- C12H5N18 (P-1): the static χ⁽²⁾, static, by perturbation theory max. static d_eff (all polarizations parallel) 0.00 pm/V, powder-averaged static SHG coefficient 0.00 pm/V
- NdBiAl2O6 (Imm2): r2SCAN+rVV10 mass per unit volume 7.87 g cm⁻³, E_compound − E_competing phases 22 meV per atom
- La4Pt3Te (Cmcm): r2SCAN+rVV10 atomic volume 27.2 Å³ per atom
- AuZr3O (Cmcm): Boltzmann equation in r2SCAN off-diagonal fraction κ_OD/κ_L at 300 K (BTE, r2SCAN) 3.67 %, r2SCAN average phonon linewidth-to-frequency ratio at 300 K 2.1 %
- CaTi(BO3)2 (R-3): HSE calculated energy gap 4.91 eV
- Zr4MgN5 (C2/m): r²SCAN mass per unit volume 6.47 g cm⁻³, E_compound − E_competing phases 29 meV per atom, cohesive energy 6.65 eV per atom, N(E_F) 0.25 per eV per atom
- Y2SrSe4 (Pnma): r2SCAN+rVV10 shear modulus 29 GPa, Young's modulus 74 GPa
- zinc-blende InAs: r2SCAN+rVV10 with the gap of HSE06, with independent particles thin-film extinction coefficient (k) at λ = 365 nm 1.44, optical constant n of the film at a wavelength of 365 nm 3.12
- Al3Ga (Pm-3m): r2SCAN+rVV10 magnetization M 0.00 μB per atom
- C54 TiSi2: r²SCAN mass per unit volume 4.12 g cm⁻³, E_compound − E_competing phases 24 meV per atom, cohesive energy 5.19 eV per atom, N(E_F) 0.35 per eV per atom; vs experimental value: density 4.15 g/cm³ (orthorhombic, theoretical density)
- Al2CoMn (101) surface (I4/mmm): r²SCAN vacuum work function 3.84 eV
- CdAg4Sr (P-6m2): G0W0 from r2SCAN excited-electron lifetime at 2 eV from one-shot GW 5.65 fs, G0W0 electron inelastic scattering length at 2 eV 3.7 nm, G0W0 electron inelastic scattering length at 5 eV 1.1 nm, G0W0 quasiparticle lifetime of holes 2 eV below the Fermi level 5.2 fs, inelastic scattering length of holes at 2 eV in the G0W0 approximation 5.0 nm
- Mg3V2O8 (Cmce): r²SCAN static dielectric constant 9.0; vs experimental value: static permittivity 9.1 (orthorhombic, ceramic, at microwave frequency)
- Y3GaS6 (Cmc21): r2SCAN, of the electrons alone, at long wavelengths optical anisotropy Δn 0.062, refractive index (RI) 2.437
- Cd5TeS4 (I-4), temperature: 300: r2SCAN+rVV10 max. principal κ_L (300 K, BTE, r2SCAN) 5.00 W m-1 K-1, isotope-pure κ_ph at T = 300 K, averaged over directions (BTE, r2SCAN) 4.79 W m-1 K-1, four-phonon contribution to the total scattering rate of heat-carrying phonons at 300 K (BTE, r2SCAN) 21.8 %, MFP below which phonons contribute 50% of κ_lat at 300 K (r²SCAN, BTE) 145.0 nm, a-axis lattice thermal conductivity at 300 K (r2SCAN, phonon BTE) 5.00 W m-1 K-1, lattice thermal conductivity along the b axis at 300 K (BTE, r2SCAN) 5.00 W m-1 K-1
- Cs2Se (Pnma): vdW-DF-cx mass per unit volume 4.51 g cm⁻³, E_compound − E_competing phases -159 meV per atom; vs experimental value: Cs2Se (phase not stated): density 4.39 g/cm³ (pycnometric)
- Sn2Sb2Te4S (P-3m1): r2SCAN+rVV10 formation energy -0.22 eV per atom
- Bi6Ca4O13 (Amm2): r²SCAN magnetization M 0.00 μB per atom
- ilmenite-type TiMgO3: r²SCAN max. principal κ_L (300 K, BTE, r2SCAN) 12.28 W m-1 K-1
- BiMg2O6P (111) surface (Pnma): r²SCAN (remark: perhaps lowered by a distortion) γ_surf 0.99 J m⁻²
- InTa3O9 (P21/m): Boltzmann equation in r2SCAN off-diagonal fraction κ_OD/κ_L at 300 K (BTE, r2SCAN) 26.98 %, r2SCAN Boltzmann-transport lattice thermal conductivity anisotropy (highest/lowest direction) at 300 K 2.12, worst-direction phonon thermal conductivity k_ph at 300 K (Boltzmann transport, r2SCAN) 1.88 W m-1 K-1, average phonon linewidth-to-frequency ratio at 300 K from the Boltzmann transport equation with r2SCAN 3.67 %, average κ_L (r2SCAN, 300 K) 2.79 W m-1 K-1
- HfNiF6 (R-3): r2SCAN+U shear modulus 27 GPa, Young's modulus 50 GPa
- Cu2GeSeS2 (Cc), temperature: 300: Boltzmann equation in the hybrid HSE06 average lattice thermal conductivity at 300 K from the Boltzmann transport equation (HSE06) 2.28 W m-1 K-1, κ_L along the lowest-κ_L direction (HSE06, 300 K) 2.03 W m-1 K-1, anisotropy factor κ_lat(max)/κ_lat(min) at T = 300 K from the BTE with the HSE06 hybrid functional 1.32, average phonon linewidth-to-frequency ratio at 300 K from the Boltzmann transport equation with HSE06 4.29 %, ratio of coherences' conductivity κ_C to total lattice thermal conductivity at 300 K (Boltzmann equation, HSE06) 7.44 %
- wurtz-stannite SnMnAg2S4: HSE calculated minimum direct band gap 1.71 eV